DFT results

palmierite-type barium orthovanadate, uniaxial strain ε = +1.5% along [1-100] by HSE06+BSE -> EB of the lowest-lying direct exciton 1.966 eV, refractive index at λ = 589 nm from the Bethe–Salpeter equation 1.997
AlGa2P2As (No. 156), +3.6% (0001) biaxial strain by PBEsol+D3(BJ) -> energy relative to the unstrained structure 29.37 meV atom⁻¹, ⟨σ∥⟩ (tension positive) 5.939 GPa
Zn2Ni2CoFe3N2 (No. 69) by PET-OMat-S (machine-learned potential) -> Debye temperature (elastic) 476.0 K
Ga2AsSb (No. 8), uniaxial strain ε = -1.5% along [100] by PET-OMat-S (machine-learned potential) -> energy relative to the unstrained structure 1.868 meV atom⁻¹, uniaxial tensile stress (negative in compression) -1.487 GPa